| Crystal | Symmetry | Method | Result |
|---|---|---|---|
| Cs3PmDy2Te6 | C2/m | r²SCAN+rVV10 | n-type DOS effective mass 1.2 m0; Nc at 300 K 3.3e+19 per cm³; energy offset of the second conduction band from the first 0.28 eV; effective hole mass 0.53 m0; hole density-of-states effective mass 1.1 m0; valence-band effective DOS at 300 K 2.8e+19 per cm³ |
| Cs5Br4F | I4 | r²SCAN+rVV10 | n-type DOS effective mass 0.39 m0; Nc at 300 K 6.2e+18 per cm³; energy offset of the second conduction band from the first 1.01 eV; effective hole mass 3.9 m0; hole density-of-states effective mass 11 m0; valence-band effective DOS at 300 K 9.2e+20 per cm³ |
| C12H12Cu3N8 | P-1 | r²SCAN+rVV10 | n-type DOS effective mass 14 m0; Nc at 300 K 1.4e+21 per cm³; gap to the next-higher conduction band in the same spin channel 1.99 eV; separation between the spin-up and spin-down conduction band minima 2.02 eV; effective hole mass 2.2 m0; effective hole mass in the layer plane 3.8 m0 |
| C14H14N2O6Sn | C2/c | r²SCAN+rVV10 | n-type DOS effective mass 17 m0; Nc at 300 K 1.7e+21 per cm³; energy offset of the second conduction band from the first 0.00 eV; effective hole mass 29 m0; hole density-of-states effective mass 15 m0; valence-band effective DOS at 300 K 1.5e+21 per cm³ |
| KBi3O4Cl2 | Cmcm | r²SCAN | n-type DOS effective mass 0.49 m0; Nc at 300 K 8.7e+18 per cm³; energy offset of the second conduction band from the first 0.38 eV; effective hole mass 2.4 m0; hole density-of-states effective mass 3.7 m0; valence-band effective DOS at 300 K 1.8e+20 per cm³ |
| AuInS2 | P2/c | r²SCAN | n-type DOS effective mass 0.38 m0; Nc at 300 K 6e+18 per cm³; energy offset of the second conduction band from the first 0.06 eV; effective hole mass 0.58 m0; hole density-of-states effective mass 0.79 m0; valence-band effective DOS at 300 K 1.8e+19 per cm³ |
| TlRu(SO4)2 | R-3 | r²SCAN | n-type DOS effective mass 18 m0; Nc at 300 K 1.9e+21 per cm³; gap to the next-higher conduction band in the same spin channel 1.41 eV; effective hole mass 15 m0; hole density-of-states effective mass 11 m0; valence-band effective DOS at 300 K 9.5e+20 per cm³ |
| K2TlGaBr4 | P2/m | r²SCAN+rVV10 | n-type DOS effective mass 0.49 m0; Nc at 300 K 8.6e+18 per cm³; energy offset of the second conduction band from the first 0.64 eV; effective hole mass 4.4 m0; hole density-of-states effective mass 8.5 m0; valence-band effective DOS at 300 K 6.2e+20 per cm³ |